DFT results

Q: What does r2SCAN give for tetragonal Mo5W4Zr (#123)?
A: The theoretical band gap Eg is 0.00 eV.

Q: What does HSE06 give for monoclinic InLaCs2Br6 (#14)?
A: The theoretical band gap Eg is 3.70 eV.

Task: estimate the HSE06 result for β-rubidium carbonate.
Answer: theoretical band gap Eg 5.03 eV

Task: estimate the r2SCAN result for cubic Ga3Ni20B6 (#225).
Answer: theoretical band gap Eg 0.00 eV